First-principles data

When Ge3Si3N8 in P-6 (+3% (0001) biaxial strain) is calculated with PBEsol, the strain normal to the (0001) plane is -1.099 %.